Simulation summary

1. MgCdVO4 (space group Cm): HSE06 (remark: doubtful: the cell and its end members may not have kept one structure) E_mix (ref. Mg2VO4 and Cd2VO4, both C2/m) 13.16 meV atom⁻¹